According to r2SCAN, Zn2ScTe3H in P-6m2 has a calculated band gap of 0.00 eV. According to PBE, CuAlNCl in P3m1 has a calculated band gap of 1.95 eV. According to LDA, YGaAlN3 in Cm has a calculated band gap of 2.19 eV. Measurements on bulk InAgSe2 (chalcopyrite, I-42d) find a band gap of 1.24 eV. At the r2SCAN level, a tetragonal InAgSe2(110) slab (8.8 Å thick layer) shows a calculated band gap of 1.44 eV. At the LDA level, a sheet of In2SbCl in P-6m2 (2 layers) shows a calculated band gap of 0.00 eV. According to HSEsol, SnZrPb2O6 in Pmm2 has a calculated band gap of 3.33 eV. Experiment gives CdGeP2 (I-42d) a band gap of 1.8 eV (chalcopyrite, 298 K). According to PBE, chalcopyrite CdGeP2 in I-42d has a calculated band gap of 0.87 eV. At the GLLB-SC level, MgZnTi2O6 in R3 shows a calculated band gap of 5.41 eV. According to PBEsol, the (100) surface of RbNaLi2O2 in Pmn21 (3.4 Å film) has a calculated band gap of 1.59 eV. According to LDA, a film with its surfaces parallel to the (100) planes of WTa (roughly 11 Å in thickness, outermost Ta sites occupied by Nb) has a calculated band gap of 0.00 eV. According to HSE06, TiSn3O8 in P3m1 has a calculated band gap of 4.16 eV. According to PBE, Hf2NbN3 in P-3m1 has a calculated band gap of 0.00 eV. At the HSEsol level, a Ga2BSbAs2(11-20) slab in P3m1 (5.8 Å thick layer) shows a calculated band gap of 0.58 eV. At the PBE level, an AlTiO3(11-20) slab in R-3 (9.9 Å thick layer) (remark: doubtful: the gap is so narrow that the bands may be crossed or inverted) shows a calculated band gap of 0.11 eV. According to PBEsol, the (100) surface of Si3C2Ge in Imm2 (9.6 Å film) has a calculated band gap of 0.56 eV. According to vdW-DF-cx, an ordered PbSe0.2Te0.8(100) slab in C2/m (6.6 Å thick layer) has a calculated band gap of 0.60 eV.